Calculated properties

According to DD-PBE0 on HSE06 geometries, a Be_B-B_N pair in hexagonal boron nitride (at the measured lattice, charge 0, spin 1/2, about Cs symmetry, nucleus: N with 3 B at 1.45 to 1.47 Å, 2.51 Å from the atom with the most spin, mean of 2 alike) has an isotropic hyperfine parameter A_iso of ¹⁴N of 0.04 MHz, a nitrogen-14 anisotropic hyperfine parameter (A∥ − a)/2 of 1.01 MHz and an integrated spin magnetization in the atom's Voronoi volume of 0.016 electrons.
According to DD-PBE0 on HSE06 geometries, Mo on Al's site in wurtzite AlN (P63mc) (charge +1, spin 1, about C3v symmetry, nucleus: N with 3 Al at 1.91 Å and 1 Mo at 2.06 Å, 2.06 Å from the atom with the most spin) has an isotropic hyperfine parameter A_iso of ¹⁴N of -2.17 MHz, a nitrogen-14 anisotropic hyperfine parameter (A∥ − a)/2 of -1.18 MHz, a ¹⁴N nuclear quadrupole coupling constant of 0.79 MHz and an integrated spin magnetization in the atom's Voronoi volume of 0.082 electrons.
According to r2SCAN on HSE06 geometries, a N_O-N_O pair in hexagonal lanthana (charge +3, spin 1/2, on the O site with 4 La at a mean 2.39 Å and the O site with 4 La at a mean 2.39 Å, about Ci symmetry, nucleus: N with 1 N at 1.18 Å and 4 La at 2.58 to 2.99 Å, part of the defect and with the most spin, mean of 2 alike) (remark: in a test radical the isotropic part was over 25% off the all-electron value) has an isotropic hyperfine parameter A_iso of ¹⁴N of 13.7 MHz and a nitrogen-14 anisotropic hyperfine parameter (A∥ − a)/2 of 22.1 MHz.
At the PBEsol on HSE06 geometries level, a P_Si-Hf_Si pair in β-silicon nitride (charge 0, spin 1/2, about C1 symmetry, nucleus: N with 1 P at 1.57 Å, 1 Si at 1.72 Å and 1 Hf at 2.04 Å, 2.04 Å from the atom with the most spin) (remark: this charge is never the stable one) shows an isotropic hyperfine parameter A_iso of ¹⁴N of 21.9 MHz, a nitrogen-14 anisotropic hyperfine parameter (A∥ − a)/2 of 0.71 MHz, a ¹⁴N nuclear quadrupole coupling constant of 2.33 MHz and an integrated spin magnetization in the atom's Voronoi volume of 0.054 electrons.